Computed values

HSE06 on r2SCAN geometries gives an O atom (bonded to 3 In; 3.25 Å from the defect) at interstitial H (charge -1; as H on metal; nearest metals Ga at 1.8 Å, In at 2.1 Å, In at 2.3 Å, In at 3.0 Å and Ga at 3.3 Å) in amorphous In-Ga-O with In:Ga = 1:1 (remark: such values missed their lab check; a learned potential made the glass; usually not the lowest form at this charge) a NQCC C_Q for ¹⁷O of 5.19 MHz.
r2SCAN with semicore states predicts that an O atom (bonded to 1 Ga and 2 Zn at 1.84 to 1.96 Å) (the lower in coupling of 2 such) in amorphous Ga-Zn-O with Ga:Zn = 1:5 (defect-free, melt-quenched sample 4) (remark: such values missed their lab check; a learned potential made the glass) has a NQCC C_Q for ¹⁷O of 2.66 MHz.
LAK on r2SCAN geometries gives an O atom (bonded to 4 Ga; 2.97 Å from the defect) at interstitial H (charge -1; as H on metal; nearest metals Ga at 1.6 Å, Ga at 2.0 Å, Ga at 2.7 Å, Ga at 2.9 Å and Ga at 2.9 Å) in amorphous Ga2O3 (remark: such values missed their lab check; a learned potential made the glass; usually not the lowest form at this charge) a NQCC C_Q for ¹⁷O of 1.58 MHz.
r2SCAN with semicore states predicts that an O atom (bonded to 4 In at 2.02 to 2.37 Å) in amorphous 2:1:1 indium-gallium-zinc oxide (defect-free, melt-quenched sample 8) (remark: such values missed their lab check; a learned potential made the glass) has a NQCC C_Q for ¹⁷O of -2.24 MHz.
HSE06 on r2SCAN geometries predicts that an O atom (bonded to 3 In and 1 Zn; 3.41 Å from the defect) at interstitial H (charge +1; as a hydroxyl; nearest metals Zn at 2.5 Å, Zn at 2.5 Å, Ga at 2.5 Å, In at 2.7 Å and In at 3.2 Å) in amorphous 2:1:2 indium-gallium-zinc oxide (remark: such values missed their lab check; a learned potential made the glass) has a NQCC C_Q for ¹⁷O of 2.60 MHz.
r2SCAN with semicore states predicts that an O atom (bonded to 4 In at 2.21 to 2.25 Å) in amorphous In2O3 (defect-free, quenched sample 7) (remark: such values missed their lab check; a learned potential made the glass) has a NQCC C_Q for ¹⁷O of 2.29 MHz.
LAK on r2SCAN geometries gives an O atom (of a hydroxyl; neighbours Ga at 1.88 Å (which has 4 O), In at 2.21 Å (6 O); H at 1.000 Å; 1.0 Å from the defect) at interstitial H (charge +1; as a hydroxyl; nearest metals Ga at 2.3 Å, In at 2.6 Å, Ga at 2.8 Å, Ga at 2.8 Å and Ga at 2.9 Å) in amorphous In-Ga-Zn oxide (In:Ga:Zn = 1:2:1) (remark: such values missed their lab check; a learned potential made the glass) a NQCC C_Q for ¹⁷O of 5.06 MHz and an asymmetry ηQ of the quadrupole coupling tensor of 0.79.
HSE06 on r2SCAN geometries gives an O atom (bonded to 3 Ga; 2.50 Å from the defect) at interstitial H (charge -1; as H on metal; nearest metals Zn at 1.6 Å, Ga at 2.1 Å, Ga at 2.4 Å, Zn at 3.0 Å and Zn at 3.1 Å) in amorphous Ga-Zn-O with Ga:Zn = 1:1 (remark: such values missed their lab check; a learned potential made the glass; usually not the lowest form at this charge) a NQCC C_Q for ¹⁷O of 6.18 MHz.
LAK on r2SCAN geometries predicts that an O atom (bonded to 1 In and 3 Zn; 3.49 Å from the defect) at interstitial H (charge +1; as a hydroxyl; nearest metals Zn at 2.3 Å, Zn at 2.5 Å, Zn at 2.5 Å, In at 2.6 Å and Zn at 2.7 Å) in amorphous In-Zn-O with In:Zn = 1:2 (remark: such values missed their lab check; a learned potential made the glass) has a NQCC C_Q for ¹⁷O of -1.94 MHz.
HSE06 on r2SCAN geometries predicts that an O atom (bonded to 2 Ga and 1 Zn; 3.55 Å from the defect) at an O vacancy with one H 2.5 Å away (charge -1; as H on metal; the missing O was bonded to 1 In and 2 Zn; the metals nearest to the vacant site are Zn at 1.2 Å, In at 1.9 Å, Zn at 2.8 Å, Ga at 3.1 Å and Ga at 3.4 Å) in InGaZnO4 in a low-density amorphous state at 5.24 g/cm³ (remark: such values missed their lab check; a learned potential made the glass; metals trap two of the electrons, and in HSE06 such forms are almost never as stable as charge +1) has a NQCC C_Q for ¹⁷O of 6.03 MHz.
r2SCAN with semicore states predicts that an O atom (bonded to 2 In, 1 Ga and 1 Zn at 1.89 to 2.24 Å) in amorphous In-Ga-Zn oxide (In:Ga:Zn = 2:3:1) (defect-free, quenched sample 4) (remark: such values missed their lab check; a learned potential made the glass) has a NQCC C_Q for ¹⁷O of 2.95 MHz.
HSE06 on r2SCAN geometries predicts that an O atom (bonded to 1 Ga and 3 Zn; 3.26 Å from the defect) at interstitial H (charge +1; as a hydroxyl; nearest metals In at 2.7 Å, In at 2.8 Å, Zn at 2.8 Å, Zn at 2.8 Å and Ga at 3.1 Å) in amorphous 2:1:3 indium-gallium-zinc oxide (remark: such values missed their lab check; a learned potential made the glass; includes a lasting rearrangement of the glass) has a NQCC C_Q for ¹⁷O of -1.09 MHz.
LAK on r2SCAN geometries gives an O atom (bonded to 1 In, 1 Ga and 2 Zn at 1.94 to 2.20 Å) in amorphous In-Ga-Zn oxide (In:Ga:Zn = 1:3:6) (defect-free, quenched sample 7) (remark: such values missed their lab check; a learned potential made the glass) a NQCC C_Q for ¹⁷O of 2.36 MHz.
HSE06 on r2SCAN geometries predicts that an O atom (bonded to 4 Zn; 2.86 Å from the defect) at an O vacancy holding one H (charge -1; as H on metal; the missing O was bonded to 2 In and 2 Zn; nearest metals Zn at 1.8 Å, In at 2.3 Å, In at 2.4 Å, Zn at 2.7 Å and Zn at 3.6 Å) in amorphous In-Zn oxide (In:Zn = 1:5) (remark: such values missed their lab check; a learned potential made the glass; it may ionize in a larger cell; metals trap two of the electrons, and in HSE06 such forms are almost never as stable as charge +1) has a NQCC C_Q for ¹⁷O of 1.67 MHz.
LAK on r2SCAN geometries predicts that an O atom (bonded to 2 Ga and 1 Zn at 1.87 to 1.94 Å) in amorphous In-Ga-Zn oxide (In:Ga:Zn = 1:4:1) (defect-free, quenched sample 8) (remark: such values missed their lab check; a learned potential made the glass) has a NQCC C_Q for ¹⁷O of 5.27 MHz.
HSE06 on r2SCAN geometries predicts that an O atom (bonded to 1 In and 2 Ga; 2.93 Å from the defect) at an O vacancy with one H 4.4 Å away (charge +1; as H on metal; the missing O was bonded to 1 In and 2 Ga; the metals nearest to the vacant site are Ga at 2.1 Å, Ga at 2.5 Å, In at 2.7 Å, In at 3.1 Å and Ga at 3.2 Å) in amorphous In-Ga oxide (In:Ga = 2:1) (remark: such values missed their lab check; a learned potential made the glass) has a NQCC C_Q for ¹⁷O of 7.10 MHz.
LAK on r2SCAN geometries predicts that an O atom (bonded to 3 In; 2.74 Å from the defect) at an O vacancy holding one H (charge -1; as H on metal; the missing O was bonded to 4 In; nearest metals In at 2.0 Å, In at 2.0 Å, In at 2.5 Å, In at 2.5 Å and Zn at 3.4 Å) in amorphous 10:1:1 indium-gallium-zinc oxide (remark: such values missed their lab check; a learned potential made the glass; it may ionize in a larger cell; metals trap two of the electrons, and in HSE06 such forms are almost never as stable as charge +1) has a NQCC C_Q for ¹⁷O of 4.66 MHz.
LAK on r2SCAN geometries gives an O atom (bonded to 3 Ga at 1.81 to 2.05 Å) in amorphous Ga-Zn oxide (Ga:Zn = 2:1) (defect-free, quenched sample 5) (remark: such values missed their lab check; a learned potential made the glass) a NQCC C_Q for ¹⁷O of 4.10 MHz.
r2SCAN predicts that an O atom (bonded to 2 In, 1 Ga and 1 Zn; 2.58 Å from the defect) at an O vacancy holding one H (charge +1; as H on metal; the missing O was bonded to 1 In, 2 Ga and 1 Zn; nearest metals Ga at 1.9 Å, In at 2.4 Å, Zn at 2.5 Å, Ga at 2.6 Å and Ga at 3.5 Å) in amorphous In-Ga-Zn oxide (In:Ga:Zn = 3:2:1) (remark: such values missed their lab check; a learned potential made the glass) has a NQCC C_Q for ¹⁷O of 1.70 MHz and an asymmetry ηQ of the quadrupole coupling tensor of 0.23.
LAK on r2SCAN geometries gives an O atom (bonded to 2 In and 1 Zn; 3.92 Å from the defect) at an O vacancy with one H 3.9 Å away (charge -1; as H on metal; the missing O was bonded to 2 In and 1 Zn; the metals nearest to the vacant site are Ga at 1.1 Å, Zn at 1.8 Å, Zn at 2.0 Å, In at 3.3 Å and Zn at 3.4 Å) in amorphous 3:1:1 indium-gallium-zinc oxide (remark: such values missed their lab check; a learned potential made the glass; it may ionize in a larger cell; metals trap two of the electrons, and in HSE06 such forms are almost never as stable as charge +1) a NQCC C_Q for ¹⁷O of 4.36 MHz.
r2SCAN with semicore states gives an O atom (bonded to 3 Ga at 1.85 to 1.93 Å) (the higher in coupling of 2 such) in amorphous In-Ga-O with In:Ga = 1:5 (defect-free, melt-quenched sample 3) (remark: such values missed their lab check; a learned potential made the glass) a NQCC C_Q for ¹⁷O of 6.74 MHz.
r2SCAN gives an O atom (bonded to 1 In and 3 Zn; 3.05 Å from the defect) at an O vacancy (charge +2; the missing O was bonded to 1 In and 3 Zn; nearest metals Zn at 2.3 Å, Zn at 2.3 Å, Zn at 2.5 Å, In at 2.5 Å and Zn at 3.1 Å) in amorphous In-Zn-O with In:Zn = 1:3 (remark: such values missed their lab check; a learned potential made the glass; includes a lasting rearrangement of the glass) a NQCC C_Q for ¹⁷O of -0.49 MHz and an asymmetry ηQ of the quadrupole coupling tensor of 0.45.
HSE06 on r2SCAN geometries gives an O atom (bonded to 2 Ga and 1 Zn; 3.25 Å from the defect) at interstitial H (charge +1; as a hydroxyl; nearest metals Ga at 2.5 Å, Ga at 2.6 Å, Ga at 3.1 Å, Ga at 3.4 Å and Ga at 3.5 Å) in amorphous Ga-Zn-O with Ga:Zn = 5:1 (remark: such values missed their lab check; a learned potential made the glass; the sign means little, as η is near 1) a NQCC C_Q for ¹⁷O of 5.37 MHz.
r2SCAN gives an O atom (bonded to 1 In, 1 Ga and 1 Zn; 2.03 Å from the defect) at interstitial H (charge +1; as a hydroxyl; nearest metals Zn at 2.5 Å, In at 2.5 Å, In at 2.8 Å, In at 2.9 Å and Ga at 2.9 Å) in amorphous 3:1:2 indium-gallium-zinc oxide (remark: such values missed their lab check; a learned potential made the glass) a NQCC C_Q for ¹⁷O of 3.75 MHz and an asymmetry ηQ of the quadrupole coupling tensor of 0.51.
r2SCAN with semicore states gives an O atom (bonded to 4 Ga at 1.87 to 2.22 Å) in amorphous In-Ga oxide (In:Ga = 1:2) (defect-free, quenched sample 7) (remark: such values missed their lab check; a learned potential made the glass) a NQCC C_Q for ¹⁷O of 2.60 MHz.
HSE06 on r2SCAN geometries gives an O atom (bonded to 1 In and 2 Ga; 2.80 Å from the defect) at an O vacancy holding one H (charge +1; as H on metal; the missing O was bonded to 3 In and 1 Ga; nearest metals Ga at 1.8 Å, In at 2.2 Å, In at 2.3 Å, In at 2.8 Å and Ga at 3.4 Å) in amorphous In-Ga-O with In:Ga = 3:1 (remark: such values missed their lab check; a learned potential made the glass) a NQCC C_Q for ¹⁷O of 5.62 MHz.
r2SCAN gives an O atom (bonded to 2 In and 2 Zn; 3.24 Å from the defect) at interstitial H (charge -1; as H on metal; nearest metals Zn at 1.7 Å, In at 1.9 Å, Zn at 2.5 Å, Ga at 2.9 Å and In at 3.2 Å) in amorphous 5:1:3 indium-gallium-zinc oxide (remark: such values missed their lab check; a learned potential made the glass; usually not the lowest form at this charge) a NQCC C_Q for ¹⁷O of 2.81 MHz and an asymmetry ηQ of the quadrupole coupling tensor of 0.14.
r2SCAN predicts that an O atom (bonded to 1 In, 1 Ga and 2 Zn; 3.15 Å from the defect) at interstitial H (charge -1; as a hydroxyl; nearest metals In at 2.5 Å, In at 2.5 Å, Zn at 2.5 Å, In at 2.8 Å and In at 3.0 Å) in amorphous 4:1:1 indium-gallium-zinc oxide (remark: such values missed their lab check; a learned potential made the glass; metals trap two of the electrons, and in HSE06 such forms are almost never as stable as charge +1; includes a lasting rearrangement of the glass) has a NQCC C_Q for ¹⁷O of -1.33 MHz and an asymmetry ηQ of the quadrupole coupling tensor of 0.66.
LAK on r2SCAN geometries predicts that an O atom (bonded to 2 In and 2 Zn; 2.71 Å from the defect) at an O vacancy holding two H (charge 0; as two H on metals; the missing O was bonded to 3 In and 1 Zn; nearest metals In at 2.0 Å, In at 2.1 Å, In at 2.4 Å, Zn at 2.7 Å and In at 3.3 Å) in amorphous In-Zn oxide (In:Zn = 2:1) (remark: such values missed their lab check; a learned potential made the glass) has a NQCC C_Q for ¹⁷O of -1.96 MHz.
HSE06 on r2SCAN geometries predicts that an O atom (bonded to 3 In and 1 Zn; 2.54 Å from the defect) at interstitial H (charge -1; as H on metal; nearest metals Zn at 1.7 Å, Zn at 1.9 Å, In at 2.3 Å, Zn at 2.5 Å and Zn at 3.1 Å) in amorphous In-Ga-Zn oxide (In:Ga:Zn = 5:1:6) (remark: such values missed their lab check; a learned potential made the glass; usually not the lowest form at this charge; includes a lasting rearrangement of the glass) has a NQCC C_Q for ¹⁷O of -1.87 MHz.
HSE06 on r2SCAN geometries predicts that an O atom (neighbours In at 2.08 Å (which has 5 O), In at 2.09 Å (5 O), Zn at 2.18 Å (5 O), In at 2.38 Å (5 O); 1.88 Å from the defect) at an O vacancy (charge +2; the missing O was bonded to 2 In and 1 Zn; nearest metals Zn at 2.3 Å, In at 2.3 Å, In at 2.5 Å, Zn at 3.0 Å and Zn at 3.1 Å) in amorphous In-Zn-O with In:Zn = 5:1 (remark: such values missed their lab check; a learned potential made the glass; the sign means little, as η is near 1) has a NQCC C_Q for ¹⁷O of -3.73 MHz and an asymmetry ηQ of the quadrupole coupling tensor of 0.90.
r2SCAN predicts that an O atom (neighbours Zn at 1.85 Å (which has 3 O), Ga at 1.87 Å (4 O), Ga at 1.91 Å (4 O); 1.99 Å from the defect) at an O vacancy (charge +2; the missing O was bonded to 1 Ga and 2 Zn; nearest metals Zn at 1.8 Å, Ga at 1.9 Å, Zn at 2.2 Å, Ga at 3.1 Å and Zn at 3.4 Å) in amorphous Ga-Zn-O with Ga:Zn = 1:2 (remark: such values missed their lab check; a learned potential made the glass; includes a lasting rearrangement of the glass) has a NQCC C_Q for ¹⁷O of 5.92 MHz and an asymmetry ηQ of the quadrupole coupling tensor of 0.16.